Calculated properties

VPt₃S₂Se₆ (space group Pm)
functional: r2SCAN+D3(BJ)
density of states within about 0.4 eV of the Fermi energy: 0.338 states/eV per atom
DOS spin polarization near E_F: 43.45 %
largest on-site spin moment: 1.641 μB

Hf₂VS₄Se₂ (space group P3̄m1), neutral Hf(V), 36-atom host supercell
functional: r2SCAN+D3(BJ)
density of states within about 0.4 eV of the Fermi energy: 0.171 states/eV per atom
DOS spin polarization near E_F: 69.94 %
total magnetization of the cell: 3.362 μB
largest on-site spin moment: 1.411 μB

Ca₂Pt₃Zn (space group R3̄m), neutral v(Zn), 24-atom host supercell
functional: SOGGA11
density of states within about 0.4 eV of the Fermi energy: 0.429 states/eV per atom

ScRhAu2 (space group P4/mmm)
functional: r2SCAN-L
density of states within about 0.4 eV of the Fermi energy: 0.184 states/eV per atom